Computed values

With HSE06 ΔSCF on r2SCAN+rVV10 geometries, we obtain for a surface Hf atom (bonded to 6 O, and to F of the adsorbate; 1.0 Å below the adsorbate-free surface's top heavy atom) beside reacted ClF3 (split into ClF (on O) and 2 × F (on Hf)) on bare m-HfO2(001) surface (coverage 0.95 per nm²) (remark: its lab check passed, but had no case like this; the surface is metastable, as it has a lower form; its calibration, in a metal, may not carry over; other products may be lower; less sure for a transition metal in a compound) a Hf 4f7/2 core-level binding energy (CLBE, from the surface's pre-adsorption vacuum level, aligned to one measured peak) of 22.08 eV.